Simulation summary

Mg₂SnSe₄ (No. 65)
functional: r²SCAN+rVV10
volume: 23 Å³/atom

β-Ta₂N, dilute-limit Mg incorporation
functional: DFT (r2SCAN)
ΔH_sol(Mg on Ta site): 0.67 eV
enthalpy of solution of Mg substituting for Ta at the solubility limit: 0.84 eV
change in supercell volume on replacing one tantalum atom with magnesium: -0.3 Å^3
Mg–vacancy binding energy for Mg on the Ta site: 0.25 eV

TbCrSi (P-62m), (21-30) surface
functional: DFT (r2SCAN)
surface energy: 1.6 J/m²

MnRh₃GaSi(112̄0) (No. 156)
functional: DFT (r2SCAN)
remark: on (11−20), nearest to Rh
E_ads(dissociated CH₄, adjacent fragments, r2SCAN): -0.02 eV

Fe₂Ni₃Al (No. 12)
functional: DFT (r2SCAN)
largest atom-resolved magnetic moment: 2.89 μ_B
net magnetization: 1.20 T
magnitude of the spin polarisation P at the Fermi energy: 36 %
energy change from FM to the most stable non-FM ordering: 41 meV per magnetic atom

CaIrIn4 (Pmma), (012) surface
functional: DFT (r2SCAN)
surface energy: 0.9 J/m²

Ta₉N₄(011̄2) (No. 166)
functional: DFT (r2SCAN)
WF: 3.8 eV

Ba₃HfNb₄O₁₅ (No. 100)
functional: hybrid DFT (HSE06)
calculated energy band gap: 3.7 eV

NaGe₃₀MoTe₈Se₂₄ (No. 160)
functional: r²SCAN+rVV10
volume: 24 Å³/atom

CaMg4Se5 (I4/m)
functional: DFT (r2SCAN)
calculated energy band gap: 2.7 eV

Cu₂GaBTe₄ (No. 82)
functional: r²SCAN+rVV10
shear modulus μ: 35 GPa
modulus of elasticity: 89 GPa

CaGaAlSi (No. 164)
functional: DFT (r2SCAN)
volume: 22 Å³/atom

Mn₂FeN₃(001) (No. 139)
functional: DFT (r2SCAN)
WF: 4.2 eV

In₃₂Sb₂Te₁₅S₃₁ (No. 8)
functional: HSEsol
calculated band gap including spin-orbit coupling: 1.19 eV
density: 4.48 g cm⁻³
energy relative to the most stable decomposition products: 52 meV per atom

LuPtSn (No. 216)
functional: DFT (r2SCAN)
B_0: 111 GPa

Ti₁₁IrO₂₄ (No. 3)
functional: r²SCAN+U
formation energy per atom: -3.1 eV/atom

KTh2Ga2Ge2N2 (P-3m1)
functional: r²SCAN+rVV10
density: 6.60 g cm⁻³
energy relative to the most stable decomposition products: 17 meV per atom
E_coh per atom: 5.12 eV/atom
DOS at the Fermi level: 0.10 per eV per atom

MgCd2P2 (P-3m1)
functional: r²SCAN+rVV10
B_0: 69 GPa

BiCu₆O₈ (No. 225)
functional: DFT (r2SCAN)
volume: 13 Å³/atom

TaNb₃O₆(101̄1) (No. 148)
functional: DFT (r2SCAN)
adsorption energy of the undissociated CH₄ molecule with the r²SCAN meta-GGA: -0.23 eV

Fe₃CrN₄ (No. 115)
functional: DFT (r2SCAN)
formation energy per atom: -0.3 eV/atom

KNa₇GdGa₅Ge₆O₂₄(BH₄)₂ (No. 1)
functional: hybrid DFT (HSE06)
calculated energy band gap: 5.4 eV

Ag₂BeGeSe₄ (No. 82)
functional: HSE06 with spin-orbit coupling where it matters, at 300 K
HSE06 density-of-states hole mass m_dh: 0.67 mₑ

TlPbRu2O7 (Imma)
functional: DFT (r2SCAN)
largest atom-resolved magnetic moment: 1.09 μ_B
net magnetization: 0.00 T
magnitude of the spin polarisation P at the Fermi energy: 0.00 %
energy change from FM to the most stable non-FM ordering: -48 meV per magnetic atom